* tetragonal CuRh (space group I4$_1$/amd, tetragonal): DFT-HSE06 D(E) averaged from about 0.4 eV below to about 0.4 eV above E$_F$ 0.626 states/eV per atom
* BaCuCrTeS2 (space group P21/m): DFT-HSE06 computed energy gap 1.11 eV